According to r2SCAN, RuZr6O (Pmc2_1) has a density of 6.99 g/cm³, an energy above competing phases of 90 meV/atom, a cohesive energy of 6.26 eV/atom and a states at Fermi level of 0.81 per eV per atom.
At the r2SCAN+rVV10 level, Cs2TiCl6 (Fm-3m) shows a density of 3.34 g/cm³, an energy above competing phases of -73 meV/atom and a cohesive energy of 3.83 eV/atom. As measured, it has a density of 3.28 g/cm³ (298 K).
According to r2SCAN, Y16InSi31 (Fmm2) has a density of 4.30 g/cm³, an energy above competing phases of 106 meV/atom, a cohesive energy of 4.98 eV/atom and a states at Fermi level of 0.53 per eV per atom.
At the r2SCAN level, Mg2GeO4 (Fd-3m) shows a density of 4.39 g/cm³, an energy above competing phases of -20 meV/atom and a cohesive energy of 5.22 eV/atom. In the lab, it shows a density of 4.38 g/cm³ (spinel).